First-principles data

At the GGA-PBEsol level, the band of the umbrella of CH3 bonded to N (2 modes per cell) at the reacting site before the step NMe2* → MeN=CH2* + H* (earlier: NMe2 is adsorbed alone) on clean (110) surface of molybdenum (1.1 nm² cell) (remark: not checked against measurements) shows an IR intensity per cell with the field normal to the surface of 1.7 km/mol.
According to r²SCAN+rVV10, one HCl molecule in SiO₂ glass of ordinary density modelled by the bond-switching method (at one cell's lowest site, centred 3.19 Å from the nearest atom of the undisturbed glass, closest contact H to O 1.95 Å, at rest) (remark: the glass is a bond-switching model) has a q_Bader(molecule) of -0.01 e, a bond length of the molecule of 1.292 Å, a maximum displacement d_max of any glass atom of 0.05 Å and a distortion energy of the glass matrix of 0.02 eV.
According to r²SCAN on HSE06 geometries, a substitutional Cl impurity at the O site adjacent to a substitutional Nb impurity at the Zr site (ClO–NbZr) in monoclinic ZrO₂ (charge -1, spin 1/2, on the O site with 3 Zr at a mean 2.09 Å, about C1 symmetry, nucleus: Zr with 6 O at 2.03 to 2.26 Å and 1 Cl at 2.61 Å, 3.62 Å from the atom with the most spin) (remark: hardly checked against measurements for such a metal; the isotropic part lacks core polarization; in a test radical the isotropic part was over 25% off the all-electron value) has a ⁹¹Zr dipolar hyperfine term T (A∥ = a_iso + 2T) of -0.80 MHz.
At the PBE0-D3(BJ)//ωB97X-D3(BJ) level, the protolytic elimination of HCl from PtHCl(CO)₂ + H₂ to form PtH₂(CO)₂ in the gas phase (remark: the same calculation in ωB97M-V missed its lab check on transition metals' reaction enthalpies) shows an enthalpy change of the reaction at 298 K of 30.0 kJ/mol.